Computed values

r²SCAN+rVV10 run on ZrO2 with the monoclinic P21/c structure and dual cation substitution by Y (6.25%) and W (3.12%), fully relaxed, single Zr29Y2WO64 SQS finished: ECN of Y = 6.7, average length of bonds to Y = 2.254 Å, ECN of Zr = 6.7, average length of bonds to Zr = 2.142 Å, ECN of W = 6.2, average length of bonds to W = 1.966 Å